First-principles data

With r²SCAN+rVV10//rev-vdW-DF2, we obtain for the reaction Ir(EtCp)(chd)* → Ir(cyclo[CH2CHCHCHCHCH])(EtCp)* + H* on Ir(111) precovered with 1.2 (EtCp) per nm² (1.61 nm² cell, chd: 1,3-cyclohexadiene) (remark: the same calculation in rev-vdW-DF2 missed its lab check on clean surfaces' barriers; any barrier to entering the layer is left out) an E_TS − E(gas-phase reactant) of -0.52 eV.